Computed values

| Crystal | Symmetry | System | Functional | Result |
|---|---|---|---|---|
| Rb2MnFeC6N6 | Fm-3m | +1% uniaxial strain along [111], other dimensions held | hybrid DFT (HSE06) | largest atomic spin magnetic moment 0.872 μB |
| HfNi4Zn2Ge | #123 | - | DFT (r2SCAN) | mean density of states in a window of roughly ±0.2 eV centred on EF 0.522 states/eV per atom; shear modulus (VRH average) 54.47 GPa; Young's modulus (Voigt–Reuss–Hill average) 147.6 GPa; C11 272.4 GPa; C12 81.04 GPa; C13 156.1 GPa |